{"formula": "wurtzite-stannite Cu₂CdSnS₄", "case": "vacant Cu site (Va(Cu))", "xc": "HSE06", "transition level above valence band (0/-1) [eV]": 0.07, "transition level below conduction band (0/-1) [eV]": 1.06}
{"formula": "tetragonal Cu₂S", "case": "F dopant on a S site (F(S))", "xc": "DD-RSH-CAM", "remark": "further charges may be stable", "transition level above valence band (+1/-1) [eV]": 1.20, "transition level below conduction band (+1/-1) [eV]": 0.57}
{"formula": "ScGa3N4", "sg": "Cm", "case": "O on N's site, site 2a at 0.56 0 0.24", "xc": "r²SCAN with HSE06 band edges", "transition level above valence band (+1/0) [eV]": 3.36, "transition level below conduction band (+1/0) [eV]": 0.02}
{"formula": "AgInS₂", "sg": "Pna2₁, #33", "case": "Mg dopant on an In site (Mg(In))", "xc": "r²SCAN with HSE06 band edges", "transition level above valence band (0/-1) [eV]": 0.11, "transition level below conduction band (0/-1) [eV]": 1.49}